DFT results

interstitial H in amorphous InGaZnO4 of low density (5.53 g/cm³), 168-atom sample no. 6, Fermi level at the conduction band minimum, against ½H2 by DD-PBE0 (remark: a learned potential made the glass; not checked against measurements) -> formation energy of the most favorable site in the +1 charge state -0.37 eV, defect formation energy at the lowest-energy site (q = -1, only the hydride counted for q = -1) 0.10 eV
hydroxylated monoclinic HfO2 (-111) facet with 2.3 terminal OH and 2.3 μ-OH groups per nm², surface Hf atom (bonded to 6 O and H; 1.6 Å below the adsorbate-free surface's top heavy atom) beside the adsorbed product of the step O-Hf(NMe2)3* → O-HfH(NMe2)2* + MeN=CH2 (earlier: Hf(NMe2)4 binds at O-H and loses NMe2 as HNMe2), at a coverage of 0.76/nm² by r2SCAN on r2SCAN+rVV10 geometries (remark: the product may have lower forms) -> Bader charge on Hf in the ground state 2.61 e, Q_Bader of Hf (final state, incl. core-hole charge) 2.73 e
a-SiO2 with a surface OH coverage of 4.1 per nm², reaction C2H3O2* + H2O → AcOH + OH* at a full inhibitor layer of acetic acid (bound by AcOH + OH* → C2H3O2* + H2O; 3.4 per nm²), 1.45 nm² supercell, gas pressure 10 Pa by transition-state theory on ωB97M-V//r2SCAN+rVV10 (remark: r2SCAN+rVV10 missed its lab check on layers' densities and losses; one patch of a glass that a learned potential made; the loss may only thin the layer; the saddle covers only part of the step; the slab has a lower form) -> log10 of the net rate per site in s⁻¹ at 150 °C, ignoring competing reactions -1.1, log10 of the net rate per site in s⁻¹ at 250 °C, ignoring competing reactions -0.9, log10 of the net rate per site in s⁻¹ at 350 °C, ignoring competing reactions -0.7, log10 of the net rate per site in s⁻¹ at 450 °C, ignoring competing reactions -0.6
YNiAl3 in Pnma, r2SCAN structure, axes b < a < c by r2SCAN + Boltzmann transport with a constant relaxation time (remark: this method missed its lab check on Hall coefficients for a constant mean free path; a component's sign depends on the scattering that is assumed; so anisotropic that a polycrystal's value can lie far from the mean) -> initial slope dρ_H/dB of the ordinary Hall resistivity for B ∥ a at 295 K (negative if electron-like) 4.40 ×10⁻¹⁰ m³/C, initial slope dρ_H/dB of the ordinary Hall resistivity for B ∥ b at 295 K (negative if electron-like) 4.98 ×10⁻¹⁰ m³/C, ordinary weak-field Hall coefficient at 295 K with the field along the c axis (negative for electron-like carriers) 1.38 ×10⁻¹⁰ m³/C, ordinary ⟨R_H⟩ (295 K, B → 0, orientation average) 3.59 ×10⁻¹⁰ m³/C
otherwise H-saturated Si(110) surface, band of the symmetric Ge-H stretch of GeH3 bonded to Si (one mode per cell) at the reacting site after the step GeH4(g) → GeH3* + H* (at two bonded surface atoms (bare Si and bare Si)), cell area 1.3 nm² by DFT (PBEsol) (remark: the product may have lower forms) -> mean internuclear distance r of the bonds taking part in the stretch 1.539 Å
bare molybdenum(110), reaction MoCl5 → MoCl4* + Cl* at a full inhibitor layer of trimethoxy(phenyl)silane (bound by SiPh(OMe)3 → SiC9H13O3* + ½ H2; 1.3 per nm²), 1.54 nm² supercell, gas pressure 10 Pa by transition-state theory on rev-vdW-DF2//r2SCAN+rVV10 (remark: not checked against measurements; an upper limit; with estimated vibrations) -> log10 of the reaction probability per surface collision at 400 °C 0.0
cyclo[CH(SiI3)CHCHCHCH]/Mo3Si(110) adsorption system (Si-terminated surface) by rev-vdW-DF2 -> shortest adsorbate-to-substrate I–Mo bond distance 2.85 Å, shortest bond from adsorbate Si to surface Si 2.46 Å, r_max(I–Si), adsorbate-internal bonds 2.82 Å, d(Si–C) in the adsorbate 1.99 Å, length of the longest C-C bond within the adsorbed species 1.49 Å
W segregant at the N-terminated Mo(110)/WC-type TaN(0001) coincidence interface, Γ = 1/1.05 atoms/nm², 15:14 interface supercell, twisted by 0.4°, TaN lattice strained 1.4% and -0.7% by r2SCAN meta-GGA (remark: this method missed its lab check; an idealized interface, with no sites tried inside the TaN; may not be fully relaxed; the fracture surfaces are metastable) -> solute-induced change in the work of separation per solute atom in the Rice-Wang model, solute on the TaN side after fracture (negative = embrittling) -0.57 eV, segregation-induced change in W_sep per unit area (solute staying on the TaN fracture surface) -0.09 J m⁻²
ruthenium (10-11) surface (hcp) with one carbon adatom in each surface cell, termination with d₁₂ = 0.34 Å as cut, surface area per cell 105 Å² by LAK + Boltzmann transport (remark: the same calculation in r2SCAN missed its lab check) -> non-specularity 1 − p of electron scattering (0 if specular) 0.642, (ρ_film − ρ_0)·t/2 for a thick film with two identical surfaces, averaged over current directions 5.77 μΩ cm nm, (ρ_film − ρ_0)·t/2 for a thick film with two identical surfaces, j ∥ [1-210] 5.42 μΩ cm nm, (ρ_film − ρ_0)·t/2 for a thick film with two identical surfaces, j ∥ [10-1-2] 6.12 μΩ cm nm, non-specular (diffuse) scattering cross section per defect 12.3 Å², increase in ρt over the clean surface, normalized to 1 defect per nm² 1.10 μΩ cm nm
a-Si3N4 with 4.3 NH2/nm² and 4.3 NH/nm², reaction N-H* + HfCl4 → N-HfCl3* + HCl at a full inhibitor layer of butyltrihydroxysilane (bound by Si(nBu)(OH)3 + NH2* → SiC4H11O3* + NH3; 3.4 per nm²), less one molecule per cell,, 1.16 nm² supercell, gas pressure 10 Pa by transition-state theory on ωB97M-V//r2SCAN+rVV10 (remark: not checked against measurements; an unconfirmed saddle; its edge-sharing tetrahedra may be unusually reactive; one patch of a glass that a learned potential made; the reference layer relaxed to a lower form; the separated products may be too high; the slab has a lower form; with estimated vibrations) -> log10 of the net rate per site in s⁻¹ at 150 °C, ignoring competing reactions -11.2, log10 of the net rate per site in s⁻¹ at 250 °C, ignoring competing reactions -5.9, log10 of the net rate per site in s⁻¹ at 350 °C, ignoring competing reactions -2.4